With r2SCAN+U, we obtain for Mg2Ta2VO8 in C2/c (at 300 K) a κ_lat (a axis) of 4.8 W/(m K), a κph ∥ b of 5.5 W/(m K) and a κph ∥ c of 6.8 W/(m K). Calculations on ScOI in C2/m (T = 300 K) with r2SCAN+rVV10 yield a κ_lat (a axis) of 0.74 W/(m K), a κph ∥ b of 6.9 W/(m K) and a κph ∥ c of 4.3 W/(m K). Calculations on 1T-SnSe2 (T = 600 K) with r2SCAN+rVV10 yield a κ_lat (a axis) of 4.7 W/(m K), a κph ∥ b of 4.7 W/(m K) and a κph ∥ c of 0.76 W/(m K). With r2SCAN, we obtain for chalcopyrite AlAgSe2 (T = 300 K) a κ_lat (a axis) of 0.91 W/(m K), a κph ∥ b of 0.91 W/(m K) and a κph ∥ c of 0.73 W/(m K).